Simulation summary

At the r²SCAN level, Sr3Pt7Ga2 (R-3m, rhombohedral) shows a states at the Fermi level per eV per atom of its element (Sr 4d) of 0.25, a states at the Fermi level per eV per atom of its element (Pt 5d) of 0.26, a states at the Fermi level per eV per atom of its element (Ga 4s) of 0.043 and a states at the Fermi level per eV per atom of its element (Ga 4p) of 0.37.
According to r²SCAN, Zr2Ni3AgAl2 (P3m1, trigonal) has a states at the Fermi level per eV per atom of its element (Zr 4d) of 0.51, a states at the Fermi level per eV per atom of its element (Ni 3d) of 0.23, a states at the Fermi level per eV per atom of its element (Ag 4d) of 0.042 and a states at the Fermi level per eV per atom of its element (Al 3p) of 0.25.
At the r²SCAN level, Pt9Al2Sn (P4/mmm) shows a states at the Fermi level per eV per atom of its element (Pt 5d) of 0.66, a states at the Fermi level per eV per atom of its element (Al 3p) of 0.036, a states at the Fermi level per eV per atom of its element (Sn 5s) of 0.009 and a states at the Fermi level per eV per atom of its element (Sn 5p) of 0.039.
At the r²SCAN level, LiMg2Ir (Fm-3m, cubic) shows a states at the Fermi level per eV per atom of its element (Ir 5d) of 0.36.
At the r²SCAN level, Ca3Ni4Si2 (C2/m, monoclinic) shows a states at the Fermi level per eV per atom of its element (Ca 3d) of 0.23, a states at the Fermi level per eV per atom of its element (Ni 3d) of 0.49 and a states at the Fermi level per eV per atom of its element (Si 3p) of 0.42.
At the r2SCAN+U level, Ba3FeSb2O9 (C2/m, monoclinic) shows a states at the Fermi level per eV per atom of its element (Ba 5d) of 0.003, a states at the Fermi level per eV per atom of its element (Fe 3d) of 0.94, a states at the Fermi level per eV per atom of its element (Sb 5s) of 0.009, a states at the Fermi level per eV per atom of its element (Sb 5p) of 0.004 and a states at the Fermi level per eV per atom of its element (O 2p) of 0.020.
According to r²SCAN, Pd3Pt3In2 (Pmmm) has a states at the Fermi level per eV per atom of its element (Pd 4d) of 0.74, a states at the Fermi level per eV per atom of its element (Pt 5d) of 0.87, a states at the Fermi level per eV per atom of its element (In 5s) of 0.18 and a states at the Fermi level per eV per atom of its element (In 5p) of 0.12.
According to r²SCAN, NbS (I4_1md, tetragonal) has a states at the Fermi level per eV per atom of its element (Nb 4d) of 0.86 and a states at the Fermi level per eV per atom of its element (S 3p) of 0.11.
According to r²SCAN, SrIr12B6 (R-3m, rhombohedral) has a states at the Fermi level per eV per atom of its element (Sr 4d) of 0.19, a states at the Fermi level per eV per atom of its element (Ir 5d) of 0.93 and a states at the Fermi level per eV per atom of its element (B 2p) of 0.10.
At the r²SCAN level, Fe2CoRuP2 (Pmc2_1, orthorhombic) shows a states at the Fermi level per eV per atom of its element (Fe 3d) of 0.78, a states at the Fermi level per eV per atom of its element (Co 3d) of 0.55, a states at the Fermi level per eV per atom of its element (Ru 4d) of 0.77 and a states at the Fermi level per eV per atom of its element (P 3p) of 0.089.
According to r²SCAN, Ti8IrSi2 (C2/m, monoclinic) has a states at the Fermi level per eV per atom of its element (Ti 3d) of 1.14, a states at the Fermi level per eV per atom of its element (Ir 5d) of 0.21 and a states at the Fermi level per eV per atom of its element (Si 3p) of 0.12.
At the r²SCAN level, La8Ag2Ga (C2/m) shows a states at the Fermi level per eV per atom of its element (La 5d) of 0.90, a states at the Fermi level per eV per atom of its element (La 4f) of 0.10, a states at the Fermi level per eV per atom of its element (Ag 4d) of 0.052, a states at the Fermi level per eV per atom of its element (Ga 4s) of 0.032 and a states at the Fermi level per eV per atom of its element (Ga 4p) of 0.32.
According to r2SCAN+rVV10, GaBi (Fm-3m, cubic) has a states at the Fermi level per eV per atom of its element (Ga 4s) of 0.10, a states at the Fermi level per eV per atom of its element (Ga 4p) of 0.31, a states at the Fermi level per eV per atom of its element (Bi 6s) of 0.033 and a states at the Fermi level per eV per atom of its element (Bi 6p) of 0.60.
At the r²SCAN level, La2Ni4ZnP3 (P-4m2) shows a states at the Fermi level per eV per atom of its element (La 5d) of 0.67, a states at the Fermi level per eV per atom of its element (La 4f) of 0.099, a states at the Fermi level per eV per atom of its element (Ni 3d) of 0.53, a states at the Fermi level per eV per atom of its element (Zn 3d) of 0.014 and a states at the Fermi level per eV per atom of its element (P 3p) of 0.31.
According to r²SCAN, CaFeAl4 (Pmma) has a states at the Fermi level per eV per atom of its element (Ca 3d) of 0.20, a states at the Fermi level per eV per atom of its element (Fe 3d) of 0.68 and a states at the Fermi level per eV per atom of its element (Al 3p) of 0.17.
At the r²SCAN level, ZrRhAu2 (I4/mmm, tetragonal) shows a states at the Fermi level per eV per atom of its element (Zr 4d) of 0.42, a states at the Fermi level per eV per atom of its element (Rh 4d) of 0.22 and a states at the Fermi level per eV per atom of its element (Au 5d) of 0.057.
At the r²SCAN level, CrMn2 (P6_3/mmc, hexagonal) shows a states at the Fermi level per eV per atom of its element (Cr 3d) of 0.60 and a states at the Fermi level per eV per atom of its element (Mn 3d) of 0.45.
At the r²SCAN level, BiMgRh2O6 (R3, rhombohedral) shows a states at the Fermi level per eV per atom of its element (Bi 6s) of 0.32, a states at the Fermi level per eV per atom of its element (Bi 6p) of 0.089, a states at the Fermi level per eV per atom of its element (Rh 4d) of 0.86 and a states at the Fermi level per eV per atom of its element (O 2p) of 0.33.
According to r²SCAN, Ta2Nb6V (P-1) has a states at the Fermi level per eV per atom of its element (Ta 5d) of 1.11, a states at the Fermi level per eV per atom of its element (Nb 4d) of 1.04 and a states at the Fermi level per eV per atom of its element (V 3d) of 1.20.
According to r²SCAN, La2Pd6Sn (P-3m1, trigonal) has a states at the Fermi level per eV per atom of its element (La 5d) of 0.64, a states at the Fermi level per eV per atom of its element (La 4f) of 0.092, a states at the Fermi level per eV per atom of its element (Pd 4d) of 0.37, a states at the Fermi level per eV per atom of its element (Sn 5s) of 0.041 and a states at the Fermi level per eV per atom of its element (Sn 5p) of 1.37.
At the r²SCAN level, V14WRu (Cmmm) shows a states at the Fermi level per eV per atom of its element (V 3d) of 1.17, a states at the Fermi level per eV per atom of its element (W 5d) of 0.45 and a states at the Fermi level per eV per atom of its element (Ru 4d) of 0.31.
At the r²SCAN level, Sc13In2 (P-1, triclinic) shows a states at the Fermi level per eV per atom of its element (Sc 3d) of 0.91, a states at the Fermi level per eV per atom of its element (In 5s) of 0.015 and a states at the Fermi level per eV per atom of its element (In 5p) of 0.29.
At the r²SCAN level, CeTcSi (Pnma) shows a states at the Fermi level per eV per atom of its element (Ce 5d) of 0.64, a states at the Fermi level per eV per atom of its element (Ce 4f) of 1.52, a states at the Fermi level per eV per atom of its element (Tc 4d) of 0.93 and a states at the Fermi level per eV per atom of its element (Si 3p) of 0.31.
At the r²SCAN level, ZnGaCr4Se8 (F-43m, cubic) shows a states at the Fermi level per eV per atom of its element (Zn 3d) of 0.004, a states at the Fermi level per eV per atom of its element (Ga 4s) of 0.33, a states at the Fermi level per eV per atom of its element (Ga 4p) of 0.15, a states at the Fermi level per eV per atom of its element (Cr 3d) of 0.74 and a states at the Fermi level per eV per atom of its element (Se 4p) of 0.14.
At the r²SCAN level, Pt2GeSi2 (P2_1/m, monoclinic) shows a states at the Fermi level per eV per atom of its element (Pt 5d) of 0.17, a states at the Fermi level per eV per atom of its element (Ge 4s) of 0.051, a states at the Fermi level per eV per atom of its element (Ge 4p) of 0.32 and a states at the Fermi level per eV per atom of its element (Si 3p) of 0.32.
According to r²SCAN, SrAuZn11 (C2/m) has a states at the Fermi level per eV per atom of its element (Sr 4d) of 0.96, a states at the Fermi level per eV per atom of its element (Au 5d) of 0.087 and a states at the Fermi level per eV per atom of its element (Zn 3d) of 0.008.
At the r²SCAN level, Zn2Al (I4/mmm, tetragonal) shows a states at the Fermi level per eV per atom of its element (Zn 3d) of 0.010 and a states at the Fermi level per eV per atom of its element (Al 3p) of 0.25.
At the r²SCAN level, Y3Pd2Si3 (Cmcm, orthorhombic) shows a states at the Fermi level per eV per atom of its element (Y 4d) of 0.41, a states at the Fermi level per eV per atom of its element (Pd 4d) of 0.16 and a states at the Fermi level per eV per atom of its element (Si 3p) of 0.22.
At the r²SCAN level, Pt2MnAl (P4/mmm, tetragonal) shows a states at the Fermi level per eV per atom of its element (Pt 5d) of 0.13, a states at the Fermi level per eV per atom of its element (Mn 3d) of 0.15 and a states at the Fermi level per eV per atom of its element (Al 3p) of 0.19.
According to r²SCAN, Hf2Pd6Au (C2/m, monoclinic) has a states at the Fermi level per eV per atom of its element (Hf 5d) of 1.06, a states at the Fermi level per eV per atom of its element (Pd 4d) of 0.28 and a states at the Fermi level per eV per atom of its element (Au 5d) of 0.090.
According to r2SCAN+rVV10, La6PSe2S3 (C2/m) has a states at the Fermi level per eV per atom of its element (La 5d) of 0.71, a states at the Fermi level per eV per atom of its element (La 4f) of 0.16, a states at the Fermi level per eV per atom of its element (P 3p) of 0.098, a states at the Fermi level per eV per atom of its element (Se 4p) of 0.064 and a states at the Fermi level per eV per atom of its element (S 3p) of 0.053.
At the r²SCAN level, Ti4CuZnN2 (P-6m2, hexagonal) shows a states at the Fermi level per eV per atom of its element (Ti 3d) of 0.75, a states at the Fermi level per eV per atom of its element (Cu 3d) of 0.17, a states at the Fermi level per eV per atom of its element (Zn 3d) of 0.022 and a states at the Fermi level per eV per atom of its element (N 2p) of 0.054.